DFT results

beta-Lu₂Si₂O₇, S_O (site 3 of 3), 1 in every 28 substituted | DFT-PBEsol (remark: doubtful: the cell isn't fully relaxed) | energy of substitution: 4.0 eV
tetragonal Bi₂CaO₆ (#136), V_Bi⁰, calculated in a cell of 36 atoms | LDA (VWN) | total magnetic moment per cell: 5 μB | maximum local spin moment: 0.679 μB
YScRhNi (F-43m), Zr substituting for Sc, 1 in 8 | r²SCAN+SOC | D(E) averaged from about 0.4 eV below to about 0.4 eV above E_F: 0.613 states/eV per atom
cubic CuPt₇ (#225), Li_Cu, 1 in every 4 substituted | DFT-PBEsol | D(E) averaged from about 0.4 eV below to about 0.4 eV above E_F: 1.106 states/eV per atom
rhombohedral AlGa₂Pd₄Sc(10-10) slab (#166), film 6.3 angstroms in thickness | SOGGA | calculated energy band gap: 0.0 eV
Zr5Te4 (I4/m), Au substituting for Zr (12-fold site), 1 in 15 | DFT-HSE06 | D(E) averaged from about 0.4 eV below to about 0.4 eV above E_F: 0.428 states/eV per atom
Ba3NF3 (P21/m), (010) surface, 4.0 Å film | DFT-HSE06 | calculated energy band gap: 1.7 eV
YPt4Ge, (001) film, about 14 Å thick (on the ordered crystal's own axes), with La for the outermost Y | DFT-r2SCAN | calculated energy band gap: 0.0 eV
tetragonal PdSrTe(110) slab (#109), film 4.7 angstroms in thickness | DFT-r2SCAN | electron affinity: 3.1 eV
tetragonal Mo₃Ta₂ (#123), Nb_Mo (site 2 of 4), x_Nb = 8.33% | DFT-r2SCAN | lattice parameter a: 3.204 Å | length of lattice vector c: 16.11 Å | mean dopant-site bond length (CN = 8): 2.811 Å | lattice volume change on a per-atom basis: 0.584 %
tetragonal Ga₃Ir₄Mn (#139), Fe_Mn, 1 in every 4 substituted | DFT-PBEsol | energy of substitution: 0.5 eV
rhombohedral AcOH(10-10) slab (#166), film 6.0 angstroms in thickness | HISS | electron affinity: 1.9 eV
tetragonal CuRhZrSi₂ (#119) | PET-MAD-S 1.6 (machine-learned potential) (remark: without LO-TO splitting) | highest Γ-point phonon frequency: 512 cm⁻¹
tetragonal RhMnHf₂(110) slab (#123), film 6.7 angstroms in thickness | DFT-PBEsol | D(E) averaged from about 0.2 eV below to about 0.2 eV above E_F: 0.948 states/eV per atom | spin polarisation in the vicinity of the Fermi level: -46.74 % | maximum local spin moment: 2.119 μB
fcc Cu, Be_Cu, x_Be = 6.25% | SOGGA | D(E) averaged from about 0.4 eV below to about 0.4 eV above E_F: 0.300 states/eV per atom
KV3Sb5 (P6/mmm), neutral Sb vacancy (6-fold site), 27-atom cell, from the pure elements | DFT-r2SCAN | energy of formation: 3.2 eV
orthorhombic Ru₂Si (#62), Pb_Ru (site 1 of 2), x_Pb = 6.25% | DFT-PBEsol | D(E) averaged from about 0.4 eV below to about 0.4 eV above E_F: 0.760 states/eV per atom
orthorhombic B₅N₃PAs (#44) | DFT-HSE06 | calculated largest eigenvalue gap in the neighborhood of the Fermi level: 1.293 eV | calculated occupied-unoccupied gap: 1.293 eV
In5GaP6 (C2), (100) surface, 6.2 Å film | DFT-HSE06 | IP: 5.6 eV
Mg5Si3 (I4/mcm), Pb substituting for Si (5-fold site), 4.17% Pb | optB88-vdW | D(E) averaged from about 0.4 eV below to about 0.4 eV above E_F: 0.360 states/eV per atom
monoclinic CuCdSr₄P₂As₂ (#8) | DFT-r2SCAN | enthalpy of formation: -1.0 eV per atom
Ca5Pd4Au (P4/mmm) | r²SCAN+SOC | D(E) averaged from about 0.4 eV below to about 0.4 eV above E_F: 0.341 states/eV per atom
ScRu4Sn6 (I-42m) | DFT-HSE06 (remark: doubtful: it includes the strain energy of another functional's geometry) | enthalpy of formation: -0.4 eV per atom
cubic InNi₃ (#221), Cd_In, 1 in every 8 substituted | DFT-PBEsol | energy of substitution: 0.9 eV
trigonal Ga₂In₄Te₃Se₃ (#156), Bi_Te (site 3 of 3), 1 in every 9 substituted | r²SCAN+rVV10+SOC (remark: doubtful: it includes the strain energy of another functional's geometry) | energy of substitution: 1.4 eV
Nb3Mo13 (Pm-3m), Ti substituting for Mo (site 3 of 4), 1 in 26 | DFT-PBEsol | D(E) averaged from about 0.4 eV below to about 0.4 eV above E_F: 0.550 states/eV per atom
LiBaBi (P63/mmc), Sb substituting for Bi, 1 in 8 | DFT-r2SCAN | lattice parameter a: 5.000 Å | length of lattice vector c: 9.266 Å | mean dopant-site bond length (CN = 3): 2.850 Å | lattice volume change on a per-atom basis: -0.549 %
rhombohedral AlPtBa₂(11-20) slab (#160), film 8.9 angstroms in thickness | PET-MAD-S 1.6 (machine-learned potential) | surface formation energy: 0.5 J m⁻²
ScCuB (Cmcm) | GAM | D(E) averaged from about 0.2 eV below to about 0.2 eV above E_F: 0.439 states/eV per atom
hexagonal AlNiPdHf (#187), Ni_Pd⁰, calculated in a cell of 32 atoms | v2-sregTM | D(E) averaged from about 0.4 eV below to about 0.4 eV above E_F: 0.555 states/eV per atom
Mg6Sn2O (P-3m1) | MS-PBEl | D(E) averaged from about 0.4 eV below to about 0.4 eV above E_F: 0.260 states/eV per atom
zinc-blende BePo (F-43m), (110) surface, 10.3 Å film | HISS+SOC | calculated lowest direct bandgap: 2.174 eV